Simulation summary

SrCaS$_{2}$ (space group R-3m) | LDA | formation energy -2.34 eV/atom
HfRh$_{2}$Pt (space group P4/mmm) | SCAN (remark: doubtful: it includes the strain energy of another functional's geometry) | formation energy -1.05 eV/atom
Ca$_{2}$HfZrO$_{6}$ (space group C2/m) | r²SCAN | formation energy -3.56 eV/atom
Lu$_{2}$SbO$_{2}$ (space group I4/mmm) | MACE-MPA-0 (machine-learned potential) | formation energy -2.85 eV/atom
WNi$_{4}$ (space group R-3m) | PBEsol | formation energy 0.17 eV/atom
K$_{3}$Lu$_{3}$Se$_{2}$S$_{4}$ (space group C2/m) | r²SCAN | formation energy -2.06 eV/atom
Ba$_{2}$MnO$_{3}$ (space group Immm) | rMS-RPBEl (remark: doubtful: it includes the strain energy of another functional's geometry) | formation energy -2.20 eV/atom
TaPbP (space group P4/nmm) | PET-MAD-S 1.6 (machine-learned potential) | formation energy 0.38 eV/atom
La$_{2}$CuGeAl$_{6}$ (space group P4mm) | PBEsol | formation energy -0.44 eV/atom
cubic CaSiO$_{3}$ perovskite | PBEsol | formation energy -2.96 eV/atom; vs measured: CaSiO3 (pseudo-wollastonite): formation enthalpy -376.6 kcal/mol (298 K)
Ga$_{7}$N$_{2}$P$_{4}$As (space group R3m) | OFR2 (remark: doubtful: it includes the strain energy of another functional's geometry) | formation energy -0.30 eV/atom
Rh2AgGe (space group P4/mmm) | PET-OMat-S (machine-learned potential) | formation energy -0.09 eV/atom
V$_{4}$Rh (space group C2/m) | PBEsol | formation energy -0.23 eV/atom
CdSn$_{4}$Se$_{5}$ (space group I4/m) | PET-MAD-S 1.6 (machine-learned potential) | formation energy -0.46 eV/atom
TaNb$_{2}$V$_{2}$Mo (space group Cmmm) | HSE06 | formation energy 0.03 eV/atom
MgCd$_{6}$SeTe$_{6}$ (space group R3m) | r²SCAN | formation energy -0.67 eV/atom
Rh$_{3}$Al$_{2}$In (space group P4/mmm) | r2SCAN+D3(BJ) | formation energy -0.96 eV/atom
Ti$_{3}$Ni$_{2}$Ga (space group P4/mmm) | MACE-MPA-0 (machine-learned potential) | formation energy -0.38 eV/atom
Zn$_{4}$SSe$_{3}$ (space group Pmmm) | r²SCAN | formation energy -0.56 eV/atom
Ba$_{2}$YLuO$_{5}$ (space group P1) | r²SCAN | formation energy -3.37 eV/atom
TiMoSi$_{4}$ (space group P4/mmm) | LDA | formation energy -0.55 eV/atom
Mo2Ru3Ir2Rh (space group Amm2) | LDA (remark: doubtful: it includes the strain energy of another functional's geometry) | formation energy -0.25 eV/atom
RhAsTe (space group Pmn21) | r2SCAN-L | formation energy -0.47 eV/atom
YIrGa$_{5}$ (space group P4/mmm) | LDA | formation energy -0.61 eV/atom
Y$_{3}$NbO$_{7}$ (space group Cmcm) | optB86b-vdW (remark: doubtful: it includes the strain energy of another functional's geometry) | formation energy -3.60 eV/atom
LaRhGa5 (space group P4/mmm) | WC | formation energy -0.61 eV/atom
In$_{3}$Al$_{2}$GaP$_{6}$ (space group C2/m) | BLYP | formation energy -0.06 eV/atom
LaSb2O4Cl (space group P4/mmm) | PBEsol | formation energy -2.08 eV/atom
Mg$_{3}$CdHg$_{2}$S$_{6}$ (space group C2/m) | PBEsol | formation energy -0.78 eV/atom
Ru2Ni (space group P-62m) | PBEsol | formation energy 0.11 eV/atom
Pb$_{2}$CaSbBr$_{2}$Cl (space group P4/mmm) | PBEsol | formation energy -1.00 eV/atom
Sc$_{2}$Tl$_{2}$SSe$_{3}$ (space group P3m1) | PET-OMAD-S (machine-learned potential) | formation energy -1.29 eV/atom